Crystal	Symmetry	Method	Bulk modulus [GPa]
Zn2SiO4	Pbam	rigid-ion Morse (force field)	202
CsSnI₂Cl	P4/mmm	GGA-PBEsol	20
ordered CuAl₀.₅In₀.₅SnO₄	C2/m	SevenNet-0 (machine-learned potential)	128
Mg2SiGeO6	Cm	SevenNet-l3i5 (machine-learned potential)	114
ordered Cd₀.₅Hg₀.₅Te	P-4m2	PBE+D4	38
Ge4SnSiN8	R3m	PET-OMat-S (machine-learned potential)	209
ordered Sn₀.₅Si₀.₅O₂	Pc	MACE-MPA-0+D3(BJ) (machine-learned potential)	36
ZnSn3Te4	Pm-3m	PET-MAD-S 1.6 (machine-learned potential)	41